{"formula": "Mg2Zn4Se4STe", "sg": "P1", "xc": "LDA", "computed smallest direct gap [eV]": 1.484}
{"formula": "delafossite AgAlO2", "sg": "R-3m", "case": "+1.6% (0001) biaxial strain, out-of-plane dimension fixed", "xc": "HSE06", "computed smallest direct gap [eV]": 4.232}